{"compound": "N loss from adsorbed MoNCl2 to give MoCl2* and N* on β-Mo2N(001) with Mo/N termination", "method": "harmonic transition-state theory on RPBE//rev-vdW-DF2", "remark": "the saddle has no imaginary mode on a rigid slab; an earlier saddle may be higher", "log10 of the forward rate constant in s⁻¹ at 200 °C": -1.4, "log10 of the forward rate constant in s⁻¹ at 300 °C": 1.1, "log10 of the forward rate constant in s⁻¹ at 400 °C": 3.0, "log₁₀(k_−1/s⁻¹), reverse step, per site with θ = 1 for each reacting adsorbate, T = 300 °C": 1.8}
{"compound": "amorphous TiO2 with 4.1 OH/nm²", "system": "reaction [C5H13O2Si]* + Ru(tmm)(CO)3 → [C5H13O2Si]Ru(tmm)(CO)2* + CO (Ru(tmm)(CO)3 = tricarbonyl(trimethylenemethane)ruthenium) at a full inhibitor layer of trimethoxy(propyl)silane (bound by Si(nPr)(OMe)3 + H* → SiC5H13O2* + CH4O; 2.0 per nm²), less one molecule per cell,, surface cell area 1.46 nm²", "method": "rev-vdW-DF2//r²SCAN+rVV10", "remark": "not checked against measurements; one patch of a glass that a learned potential made", "TS energy relative to separated reactants [eV]": 1.39, "E_TS − E_IS, with the adsorbed state as initial state (IS) [eV]": 2.07, "reaction energy to the adsorbed products, relative to the separated reactants [eV]": 1.01, "net reaction energy with reactants and products at infinite separation [eV]": 1.12}
{"compound": "Br⁺ fragment ion production via e⁻ + GeOBr → GeO + Br⁺ + 2e⁻ in the gas phase", "method": "CCSD(T)//ωB97X-D3(BJ)", "remark": "not checked against measurements", "thermochemical reaction threshold ΔE(0 K) [eV]": 12.41}
{"compound": "VN(110)/Pca2_1-Hf0.5Zr0.5O2(001)/VN(110) heterostructure under short-circuit boundary conditions", "system": "8 cation planes thick, ordered alloy, rock-salt VN strained to fit the film, single domain, polarization counted from cubic fluorite, planes counted from the interface that the polarization points away from", "method": "r²SCAN+rVV10", "remark": "not checked against measurements; the electrode is strained by up to 6.4%; an electrode reconstructed; an interface reacted", "out-of-plane component of the cation–anion relative polar displacement for cation layer 2 [angstrom]": 0.26, "out-of-plane component of the cation–anion relative polar displacement for cation layer 3 [angstrom]": 0.28, "out-of-plane component of the cation–anion relative polar displacement for cation layer 4 [angstrom]": 0.28, "out-of-plane component of the cation–anion relative polar displacement for cation layer 5 [angstrom]": 0.28, "out-of-plane component of the cation–anion relative polar displacement for cation layer 6 [angstrom]": 0.28, "out-of-plane component of the cation–anion relative polar displacement for cation layer 7 [angstrom]": 0.28}
{"compound": "amorphous HfO2 with 6.7 OH groups/nm²", "system": "Cl atom (bonded to Hf, and to Hf of the surface) of intact adsorbed HfCl4, coverage 0.84 × 10¹⁴ cm⁻²", "method": "PBEsol ΔSCF on r²SCAN+rVV10 geometries", "remark": "not checked against measurements; one small patch, and a learned potential made the glass", "chemical shift ΔE_b of the chlorine 2p3/2 binding energy relative to chlorine bonded to hafnium in HfCl4 vapour [eV]": -2.96}
{"compound": "diamond cubic Si", "space_group": "Fd-3m, cubic", "system": "B(Si)-Na(i) complex, lowest-energy configuration for each charge state", "method": "DFT-HSE06", "formation energy relative to the unstrained crystal at -1.5% hydrostatic volume strain, defect charge 0 [meV]": -23, "formation energy relative to the unstrained crystal at +1.5% hydrostatic volume strain, defect charge 0 [meV]": 20, "ΔE_f at -2% biaxial strain in the (001) plane, lowest-energy defect orientation, q = 0 [meV]": -30, "ΔE_f at +2% biaxial strain in the (001) plane, lowest-energy defect orientation, q = 0 [meV]": 42, "change in defect formation energy at -1% strain under uniaxial stress along [110] for charge state 0, most favorable orientation [meV]": -16, "change in defect formation energy at +1% strain under uniaxial stress along [110] for charge state 0, most favorable orientation [meV]": 1}
{"compound": "water-induced In–P bond scission in aqueous In(OH)2(H2O)-PH2 (a molecular model of InP)", "system": "+2 explicit H2O, pure H2O, hydrolysis", "method": "ωB97M-V/SMD//B3LYP-D4", "remark": "this method missed its lab check; the metal has fewer neighbors than in many solids, so may react far more easily than its film; the metal may hold too few waters; ωB97M-V's barriers on metals are below measured ones", "gas-phase ΔE_el part of the activation Gibbs energy at 25 °C [kJ/mol]": 129.1, "ΔΔG‡_solv (continuum model, 25 °C) [kJ/mol]": -20.8, "ΔZPVE term in ΔG‡ (25 °C) [kJ/mol]": -15.0, "thermal enthalpy contribution to ΔG‡ at 25 °C [kJ/mol]": -1.5, "entropic barrier −TΔS‡ at 25 °C [kJ/mol]": 3.3}
{"compound": "amorphous InGaZnO4 of low density (5.24 g/cm³)", "system": "Ga atom (neighbours O at 1.85, 1.87, 1.96 and 2.11 Å; H at 1.61 Å; nearest metal Ga at 2.72 Å; 1.61 Å from the defect) at interstitial H (charge -1; as H on metal; nearest metals Ga at 1.6 Å, Ga at 1.8 Å, Ga at 2.6 Å, Zn at 2.7 Å and Zn at 3.4 Å)", "method": "DFT-r2SCAN", "remark": "not checked against measurements; a learned potential made the glass; usually not the lowest form at this charge; without the cell's charged background, about 0.2 eV higher per unit of positive charge; with the core hole its sign may differ", "initial-state Ga 1s core-level shift (CLS) from the mean Ga binding energy in the defect-free film [eV]": 0.00, "initial-state Ga 1s core-level shift (CLS) from the same atom's binding energy in the pristine structure [eV]": -0.09}
{"compound": "H⁺ release by C3H8NO2S⁺ in water to form its conjugate base C3H7NO2S", "system": "ligand, in any protonation state: L-cysteinate", "method": "ωB97M-V/C-PCM//B3LYP-D4 with no outer waters and a literature proton hydration energy", "remark": "the same calculation in ωB97M-V/SMD missed its lab check", "pK_a at 25 °C": 0.3}
{"compound": "stepped 4H-SiC(0001) surface with bilayer steps, H-terminated except at the reaction site", "system": "reaction N2(g) → N2* (addition to dangling bonds; one N atom bonds to each site) at two neighbouring atoms of a step's edge (bare C and bare C), 2.62 nm² supercell", "method": "r²SCAN+rVV10", "remark": "not checked against measurements", "adsorption energy of the reactant before it reacts (negative values mean binding) [eV]": -0.12, "reaction energy relative to the separated reactants [eV]": 0.69}
{"compound": "the gas-phase reaction MnI2 → MnI + I", "method": "r²SCAN-D4//PBE0-D3(BJ)", "bond strength as the dissociation enthalpy at T = 298 K [kJ/mol]": 309.1}
{"compound": "amorphous indium gallium zinc oxide (In:Ga:Zn = 5:1:6 in atomic ratio) with interstitial oxygen", "system": "at a site where it rests at charge 0 as a peroxide ion, with O bonded to Zn at 2.15 Å, In at 2.26 Å, Zn at 2.45 Å, and O bonded to Zn at 2.01 Å, In at 2.23 Å, Ga at 2.32 Å", "method": "HSE06 (relaxed in HSE06)", "remark": "a learned potential made the glass; not checked against measurements, and a related check on crystals missed; one site in one model", "transition level ε(2-/0) measured from the VBM [eV]": 1.72}
{"compound": "clean (10-10) surface of GaN", "system": "reaction In (adatom) + Ga (top layer) → In (top layer) + Ga (adatom) (incorporation of an adatom), 1.32 nm² supercell", "method": "r²SCAN+rVV10", "Bader charge of the In atom (in the top layer) [e]": 1.13}
{"compound": "zinc-blende InP", "system": "Si(In) defect, in the q = +1 charge state", "method": "DFT-HSE06", "radial distance R of the 4 nearest P atoms from Si [angstrom]": 2.31, "Si–P bond-stretching force constant (4 nearest P neighbours) [eV/Å²]": 6.0}
{"compound": "subsurface N interstitial in IrAl(110) (Al/Ir termination)", "system": "N: 2.0 at./nm², strongest-binding site 2.15–4.3 Å deep", "method": "rev-vdW-DF2", "remark": "a whole plane shifted sideways, so it may depend on the slab's size", "smallest of the three nitrogen vibration frequencies in the rigid-lattice approximation [cm-1]": 414, "wavenumber ν̃ of the second highest of three localised nitrogen vibrations in a static lattice [cm-1]": 482, "N vib. freq. (fixed host, max. of 3 modes) [cm-1]": 786}
{"compound": "otherwise H-covered Ge(110)", "system": "reaction Si3H8(g) → Si2H5* + SiH3* (dissociative adsorption) at two bonded surface atoms (bare Ge and bare Ge), 1.36 nm² cell", "method": "r²SCAN+rVV10", "zero-point vibrational energy (ZPVE) correction to the barrier height, measured from the adsorbed state [eV]": -0.04, "zero-point correction to E_TS, with the separated reactants as the zero of energy [eV]": -0.02, "ΔZPE_ads before reaction [eV]": 0.02, "ΔZPE of reaction (separated reactants → product) [eV]": 0.06}
{"compound": "molecular O2 trapped interstitially in an amorphous In/Ga/Zn oxide, In:Ga:Zn = 2:1:3", "system": "site next to a void, relaxing at q = 0 to triplet O2 with no O–metal bonds", "method": "DFT-HSE06", "remark": "a learned potential made the glass; not checked against measurements, and a related check on crystals missed; one site in one model", "U_eff [eV]": -0.41}
{"compound": "the reaction CH2CHO* + O* → CHCHO* + OH* on Mo(321)", "method": "optB88-vdW//rev-vdW-DF2", "remark": "not checked against measurements", "energy change of the surface reaction, each species adsorbed on its own [eV]": 0.31}
{"compound": "amorphous Ga-Zn-O with Ga:Zn = 2:1", "system": "O atom (bonded to 1 Ga and 3 Zn; 3.97 Å from the defect) at interstitial H (charge -1; as a hydroxyl; nearest metals Zn at 2.4 Å, Zn at 2.5 Å, Zn at 2.6 Å, Zn at 2.8 Å and Ga at 2.8 Å)", "method": "HSE06 on r²SCAN geometries", "remark": "such values missed their lab check; a learned potential made the glass; metals trap two of the electrons, and in HSE06 such forms are almost never as stable as charge +1; includes a lasting rearrangement of the glass", "C_Q(¹⁷O) [MHz]": 1.81}
{"compound": "SiH2Cl–TiSi2(131) adsorption system (Strukturbericht C54 substrate, Si/Ti termination, Miller indices in the a < b < c setting)", "method": "RPBE//rev-vdW-DF2", "remark": "the same calculation in rev-vdW-DF2 missed its lab check", "formation energy relative to SiH4(g), HCl(g) and H2(g) [eV]": -1.66}
{"compound": "bare Ru(0001) versus methylated amorphous SiO2 (a model of SiOCH), with 2.8 Si-CH3 and 1.4 OH per nm²", "system": "initial uptake of RuO4 after the inhibitor trimethoxy(propyl)silane (100 Pa; a layer with a one-molecule gap in each cell wherever it stays), 10 Pa precursor partial pressure", "method": "transition-state theory on r²SCAN+rVV10 (no better than guessing on published processes)", "remark": "this method missed its lab check on sticking probabilities; first steps on ideal surfaces, not a film's selectivity; one patch of a glass that a learned potential made; the slab may have a lower form; this approach missed its lab check on selectivity; uptake on Ru(0001) may be too high; uptake on SiOCH may be too low", "orders of magnitude by which uptake on Ru(0001) is faster than on SiOCH at 150 °C": 13.2, "orders of magnitude by which uptake on Ru(0001) is faster than on SiOCH at 250 °C": 11.5, "orders of magnitude by which uptake on Ru(0001) is faster than on SiOCH at 350 °C": 10.2}
{"compound": "amorphous SiO2 with 4.1 OH/nm²", "system": "reaction Ru(chd)(CO)3 → Ru(chd)(CO)2* + CO (Ru(chd)(CO)3 = tricarbonyl(1,3-cyclohexadiene)ruthenium) at a full inhibitor layer of (dimethylamino)trimethylsilane (bound by SiMe3(NMe2) + H* → SiC3H9* + C2H7N; 2.8 per nm²), less one molecule per cell,, 1.45 nm² periodic slab, gas held at 10 Pa", "method": "transition-state theory on r²SCAN+rVV10", "remark": "not checked against measurements; a product has no bond to the surface, and might desorb; one patch of a glass that a learned potential made; the slab has a lower form; with estimated vibrations", "log10(r_net / s⁻¹) per site at 150 °C, competing reactions neglected": -13.4, "log10(r_net / s⁻¹) per site at 250 °C, competing reactions neglected": -11.0, "log10(r_net / s⁻¹) per site at 350 °C, competing reactions neglected": -9.2}
{"compound": "the reaction Ti(N(CH3)2)2Cl2(g) + 11/3 [Al(CH3)2Cl]2(g) + 9/2 H2(g) → Al3Ti(s) + 11/3 Al(CH3)Cl2(g) + 2/3 AlCl3(g) + 2 CH3NCH2(g) + 11 CH4(g)", "method": "rev-vdW-DF2", "remark": "this method missed its lab check, putting depositions too far uphill", "electronic reaction energy ΔE_r [eV]": 0.58, "Gibbs free energy of reaction at 200 °C and 1 bar partial pressure of each gas [eV]": -4.07, "Gibbs free energy of reaction at 300 °C and 1 bar partial pressure of each gas [eV]": -5.09, "Gibbs free energy of reaction at 400 °C and 1 bar partial pressure of each gas [eV]": -6.06}
{"compound": "Ru(CH3C(CH2)C(CH2)CH2)(CO)3 adsorbed on Ru/Si-terminated CsCl-type RuSi(110)", "method": "RPBE//rev-vdW-DF2", "remark": "the same calculation in rev-vdW-DF2 missed its lab check", "reaction energy to form it from solid ruthenium and gaseous CH4, H2O and H2 [eV]": 13.10}